DFT results

We ran r2SCAN+rVV10 on an inhibitor layer of FC6H4NH2 (bound by FC6H4NH2 → C6H5NF* + H*, opening a bond of the surface) on methylated amorphous SiO$_2$ as a model for SiOCH, with 2.8 Si–CH$_3$ nm⁻² and 1.4 OH nm⁻² (A = 1.45 nm², θ = 0.7 molecules nm⁻²) (remark: one patch of a glass that a learned potential made; the slab may have a lower form; this layer may not form) and found that its mean surface-adsorbate N-Si bond length is 1.72 angstrom, its mean Bader (QTAIM) charge of a molecule's largest adsorbed fragment is -0.80 e and its change in cell dipole moment relative to the uninhibited surface, positive with the positive end outward is -0.07 e Å.